## clean germanium (001) surface with a 2×1 reconstruction, reaction Si2H6(g) → Si2H5* + H* (dissociative adsorption; Si2H5 goes to the Ge atom and H to the B atom) at the two atoms of one dimer (bare Ge and bare B), 2.56 nm² cell
HSE06-D3(BJ)//r²SCAN+rVV10 results
remark: not checked against measurements; one fragment hasn't reached its own site; other bonds change too
reaction energy relative to the separated reactants: -1.02 eV

## MgZnO₂ (Pmc2₁, No. 26), substitutional chlorine on the oxygen site, an ordered alloy, on the 2a site with 2 Mg + 2 Zn neighbours at a mean 1.98 Å
DD-RSH-CAM results
d_NN(Cl–Mg) at q = +1: 2.37 angstrom
magnitude of the Cl displacement from its lattice site for defect charge +1: 0.10 angstrom

## vanadium aluminum carbide (V₂AlC) (P6₃/mmc, No. 194), substitutional silver on the aluminum site
RPBE on r²SCAN geometries results
remark: not checked against measurements
Ag impurity formation energy, referenced to bulk Ag and bulk Al: 1.22 eV

## the reactant complex of the gas-phase protolysis Ta(CH3)3Cl2 + N2H4 → Ta(NH2NH)(CH3)3Cl + HCl, singlet
PBE0-D3(BJ)//ωB97X-D3(BJ) results
remark: not checked against measurements
ΔH_298 with respect to the isolated reactants: -54.2 kJ/mol

## amorphous In-Ga oxide (In:Ga = 1:5), Ga atom (bonded to 4 O; 3.92 Å from the defect) at an O vacancy holding two H (charge +2; as one H on metal and a hydroxyl; the missing O was bonded to 1 In and 2 Ga; nearest metals Ga at 1.8 Å, Ga at 1.9 Å, In at 2.3 Å, Ga at 3.1 Å and Ga at 3.3 Å)
LAK on r²SCAN geometries results
remark: such values missed their lab check; a learned potential made the glass
C_Q(⁷¹Ga): 7.4 MHz

## α-quartz silicon dioxide (P3₂21, No. 154), pair made of substitutional sulfur on the oxygen site and substitutional zirconium on the silicon site, net spin 1 μB at charge +3 and 0 μB at charge +2, in a metastable form at charge +3
r2SCAN meta-GGA results
remark: it has rearranged away from the named sites; an unsure charge correction; one charge would lose its carrier to a band; from an extrapolated curve; such values missed their lab check
energy released on relaxing charge state +3 from the equilibrium geometry of charge state +2 to its own: 1.09 eV
Huang–Rhys factor on the q = +3 potential energy surface, starting from the q = +2 structure: 33

## Ga₂O₃ in the amorphous phase, O atom (bonded to 3 Ga; 2.76 Å from the defect) at an O vacancy holding one H (charge +1; as H on metal; the missing O was bonded to 3 Ga; nearest metals Ga at 1.7 Å, Ga at 2.1 Å, Ga at 2.3 Å, Ga at 3.3 Å and Ga at 3.3 Å)
LAK on r²SCAN geometries results
remark: such values missed their lab check; a learned potential made the glass
¹⁷O QCC (C_Q): 5.00 MHz

## diamond (carbon), pair made of substitutional beryllium and substitutional oxygen, charge +1, spin 1/2, about Cs symmetry
PBEsol on HSE06 geometries results
total spin population on the Be atoms: 0.10 electrons
total spin population on the C atoms: 0.90 electrons
total spin population on the O atoms: 0.01 electrons

## hafnium orthosilicate (HfSiO₄) (I4₁/amd, No. 141), pair made of substitutional phosphorus on the silicon site and a hafnium-site vacancy, charge 0, spin 1/2, about C1 symmetry, nucleus: O with 1 Si at 1.61 Å and 2 Hf at 2.12 to 2.28 Å, 2.75 Å from the atom with the most spin
PBEsol on HSE06 geometries results
remark: this charge is never the stable one
¹⁷O isotropic hyperfine coupling constant: -0.23 MHz
anisotropic part b of the ¹⁷O hyperfine interaction (A∥ = a_iso + 2b): -6.01 MHz
¹⁷O quadrupolar coupling constant C_Q: -2.27 MHz
Voronoi spin population of the atom: 0.035 electrons

## NbB2 (P6/mmm), Cr on Nb's site
PBEsol on r²SCAN geometries results
remark: not checked against measurements
Cr impurity formation energy, referenced to bulk Cr and bulk Nb: 1.54 eV

## single Rh dopant replacing a host atom 3.0 Å under the Mo(100) surface
r²SCAN+rVV10 on rescaled rev-vdW-DF2 geometries results
remark: the same calculation in rev-vdW-DF2 missed its lab check on pure metals
energy to replace one molybdenum atom with rhodium using the elemental solids as reservoirs: 0.68 eV
ΔE_seg (this site minus the equivalent site at 4.6 Å depth): 0.28 eV

## wurtzite CdS (P63mc), Gd on Cd's site, with the pure elements as reservoirs
r²SCAN+rVV10 with HSE06 band edges results
remark: the guest's 4f shell is frozen; not checked against measurements
defect formation energy at mid-gap: -3.32 eV
thermodynamically stable charge state at E_F = E_VBM + E_g/2: 1 e